Simulation summary

Calculations on PtCu5 (P-3m1) with DFT (PBEsol) yield a density of states within about 0.2 eV of the Fermi level of 0.332 states/eV per atom.
Calculations on Sc2V2PdCu (P4/mmm) with DFT (PBE) yield a density of states within about 0.2 eV of the Fermi level of 0.844 states/eV per atom.
Calculations on C15 ThRu₂ ((001)-plane biaxial strain: -1%) with DFT (PBEsol) (remark: doubtful: the average over energy may be far from the value at the Fermi level itself, and can even change the other way) yield a density of states within about 0.2 eV of the Fermi level of 1.188 states/eV per atom.
Calculations on tetragonal PtMn (P4/mmm) ((110)-plane biaxial strain: -1%) with r2SCAN meta-GGA (remark: not the ground state) yield a density of states within about 0.2 eV of the Fermi level of 0.249 states/eV per atom, a mean Fermi velocity of 9.488 10⁵ m/s, a spin polarisation near the Fermi level of -7.00 % and a largest spin moment on one atom of 4.009 μB. In the lab, unstrained PtMn (P4/mmm) shows an ordered moment of 4.3 μB (for Mn, atomically ordered).
Calculations on orthorhombic ordered Si₁.₅Ge₀.₅C (Imm2) ((001)-plane biaxial strain: -3%) with MS2 yield a density of states within about 0.2 eV of the Fermi level of 0.118 states/eV per atom.
Calculations on CsCl-type RuTi with r2SCAN meta-GGA yield a density of states within about 0.2 eV of the Fermi level of 0.240 states/eV per atom, a mean Fermi velocity of 6.700 10⁵ m/s, a shear modulus (Hill average) of 116.5 GPa, a Young's modulus (Hill average) of 299.0 GPa, an elastic constant C11 of 449.9 GPa and an elastic constant C12 of 118.8 GPa.
Calculations on W3Ag (P2/m) (at 7.5 GPa) with r2SCAN meta-GGA yield a density of states within about 0.2 eV of the Fermi level of 0.600 states/eV per atom.
Calculations on trigonal PtSnMoS₆ (P3m1) with r²SCAN+rVV10 yield a density of states within about 0.2 eV of the Fermi level of 0.166 states/eV per atom.
With DFT (PBEsol), we obtain for monoclinic W₂MoTiSi₅ (Cm) (remark: doubtful: the average over energy may be far from the value at the Fermi level itself, and can even change the other way) a density of states within about 0.2 eV of the Fermi level of 0.177 states/eV per atom.
With r2SCAN meta-GGA, we obtain for cubic PtPdSi (F4̄3m) (+1.5% [001] uniaxial strain) a density of states within about 0.2 eV of the Fermi level of 0.397 states/eV per atom, a mean Fermi velocity of 7.307 10⁵ m/s, an energy relative to the unstrained cell of -2.153 meV/atom and a uniaxial stress, positive in tension of -1.561 GPa.
Calculations on orthorhombic PdNiSi₂ (Pmc2₁) with DFT (PBE) yield a density of states within about 0.2 eV of the Fermi level of 0.275 states/eV per atom.
With RPBE, we obtain for Be5Sc (P6/mmm) (-0.5% biaxial strain in the (0001) plane) a density of states within about 0.2 eV of the Fermi level of 0.276 states/eV per atom.
With WC, we obtain for cubic RuGa (Pm3̄m) (in the unit cell of RuSi) a density of states within about 0.2 eV of the Fermi level of 0.779 states/eV per atom and a mean Fermi velocity of 5.339 10⁵ m/s.
With DFT (PBEsol), we obtain for hexagonal MoS (P6₃/mmc) a density of states within about 0.2 eV of the Fermi level of 0.927 states/eV per atom and a mean Fermi velocity of 4.384 10⁵ m/s.
With DFT (PBEsol), we obtain for orthorhombic NiCoPt₂ (Cmmm) ((010)-plane biaxial strain: +1%) a density of states within about 0.2 eV of the Fermi level of 1.273 states/eV per atom, a mean Fermi velocity of 2.956 10⁵ m/s, a spin polarisation near the Fermi level of -59.40 %, a largest spin moment on one atom of 1.885 μB, an energy relative to the unstrained cell of 2.622 meV/atom and a mean in-plane stress, positive in tension of 3.242 GPa.
With DFT (PBEsol), we obtain for orthorhombic Co₂ZrSnH₆ (Amm2) ((001)-plane biaxial strain: -1.6%) a density of states within about 0.2 eV of the Fermi level of 0.500 states/eV per atom, a spin polarisation near the Fermi level of -10.84 %, a largest spin moment on one atom of 0.363 μB, an energy relative to the unstrained cell of 3.576 meV/atom and a mean in-plane stress, positive in tension of -3.993 GPa.